Formula, Space group, System, Method, Remark, Result
Ag₅Al₃, R3m, "silicon dopant on an aluminum site (site 1 of 3), 1 of 12 replaced", r2SCAN, -, a-axis length 2.920 Å; unit-cell edge length c 54.00 Å; average bond length at the dopant site (12 nearest neighbors) 2.831 Å; relative variation of the volume per atom -0.438 %
orthorhombic N₂SiZn, -, "indium dopant on a zinc site, 1 of 8 replaced", SevenNet-0 (machine-learned potential), -, substitution energy 1.5 eV
IrOY₃, Cmcm, "(100) slab, 3.7 Å thick film", PBEsol, doubtful, DOS near EF (about ±0.2 eV) 0.852 states/eV per atom
Ga₃InN₂Sb₂, Cm, -, HSE06, -, calculated bandgap 0.0 eV